AlAsO3 in R-3 by DFT-r2SCAN -> electronic dielectric permittivity ε_el (r2SCAN meta-GGA) 3.16
Sn3Mn8Ca4Na4Sb5 in P4mm by DFT-r2SCAN -> largest local moment 4.13 μ_B, magnetization 0.00 T, Fermi-level spin polarization magnitude 0.00 %, energy by which FM order is favored over the best competing order -233 meV per magnetic atom
Pt2Ir in P6_3/mmc by DFT-r2SCAN -> principal plasma energy ratio ħω_p,mid/ħω_p,max 1, total solar absorptance of a smooth, flat surface 20 %, daylight transmittance at a film thickness of 10 nm 16 %, LSPR quality factor −ε′/ε″ (λ = 633 nm) 1.12, R(633 nm) 79 %, 633 nm reflectivity contrast between light polarizations 5 points
Au2Zn2CuAgSi2Te8 in P1 by phonons at Γ and the response to a field (r2SCAN) -> zero-frequency dielectric constant ε(0) given to AMSET 13.5, effective polar optical phonon energy 12 meV
B2 LuIr in Pm-3m by G0W0 from r2SCAN -> G0W0 electron lifetime at 2 eV 9.0 fs, electron λ_inel (2 eV, G₀W₀) 6.7 nm, electron λ_inel (5 eV, G₀W₀) 2.7 nm, G0W0 quasiparticle lifetime of holes 2 eV below the Fermi level 10.1 fs, hole λ_inel (2 eV, G₀W₀) 4.1 nm
Na2CuOsO6 in I4/m by r2SCAN+U -> total magnetic moment per atom 0.00 Bohr magnetons per atom
GaSbTe in R-3m by r2SCAN+rVV10 -> formation energy from the elements -0.25 eV per atom
InRhNbLi in F-43m by r2SCAN+rVV10 -> calculated direct band gap 1.16 eV
TlYO3 in P-3c1 by DFT-r2SCAN -> total magnetic moment per atom 0.00 Bohr magnetons per atom
Ca3Pd in Pnma by DFT-r2SCAN -> total magnetic moment per atom 0.00 Bohr magnetons per atom
Re4W3Al4NaO27 in Pmc2_1 by DFT-r2SCAN -> formation energy from the elements -2.31 eV per atom
Co2VTaSi2 in Pmn2_1 by r2SCAN, from the Fermi surface -> mean intraband plasma frequency 1.19 eV
Be10O7N2 in P3m1 by DFT-r2SCAN -> shear modulus of elasticity 168 GPa, Young's modulus 403 GPa
Li3CrF6 in Pna21 by DFT-HSE06 -> calculated bandgap 6.10 eV
AlZnLuC2 in P3m1, temperature: 300 by DFT-r2SCAN -> κ_L,c(300 K) from DFT (r2SCAN) + phonon BTE 13.50 W/(m K)
TlBaLaSc2Se2S4 in Cmmm by DFT-r2SCAN -> density ρ 4.70 g/cm3, decomposition energy (negative if stable) 62 meV/atom, cohesive energy 5.02 eV per atom